DFT results

Q: What does r2SCAN ΔSCF on r2SCAN+rVV10 geometries give for a surface Rh atom (bonded to 9 Rh, and to O of the adsorbate; 0.1 Å above the adsorbate-free surface's top heavy atom; one of 3 alike) beside adsorbed atomic O on clean (111) surface of rhodium (coverage 1.01 per nm²)?
A: The core-level Rh 3d5/2 binding energy (from the Fermi level, calibrated to one measured line) is 307.11 eV, the core-level Rh 3d5/2 binding-energy shift (relative to the substrate's own line) is -0.11 eV, the initial-state part of the Rh 3d5/2 shift (relative to the substrate's own line) is -0.19 eV and the final-state (screening) part of the Rh 3d5/2 shift (relative to the substrate's own line) is 0.08 eV.